DFT results

diamond cubic Si, H_i-Au_Si pair, charge -1, spin 1/2, about C1 symmetry, nucleus: Si with 3 Si at 2.31 to 2.36 Å, 1 Au at 2.43 Å and 1 H at 2.55 Å, 3.91 Å from the atom with the most spin by PBEsol on HSE06 geometries (remark: the isotropic part lacks core polarization) -> ²⁹Si isotropic hyperfine coupling constant -50.6 MHz, axial component b of the ²⁹Si hyperfine tensor (A∥ = a + 2b) -15.5 MHz